Computed values

| formula | system | method | shortest titanium-titanium bond from adsorbate to surface [angstrom] | minimum bond length from adsorbed-species titanium to surface aluminum [angstrom] | minimum bond length from adsorbed-species bromine to surface aluminum [angstrom] | longest Ti-Br bond length in the adsorbate [angstrom] |
|---|---|---|---|---|---|---|
| TiBr₄ on H-precovered (8.8 nm⁻²) Al-terminated γ-TiAl(110) | supercell area of 1.37 nm² | rev-vdW-DF2 | 2.85 | 2.90 | 2.49 | 2.64 |